Simulation summary

compound & system & method & remark & separation between the tellurium atom and each of its 4 nearest carbon atoms [Å] & force constant k of the Te–C stretch (4 nearest C atoms) [eV/Å²] \\
\hline
cubic diamond (C) & $\mathrm{Te_{C}}$ defect, net charge +2 e & DFT-PBEsol & from a small supercell, whose images affect the defect strongly & 1.87 & 33.4 \\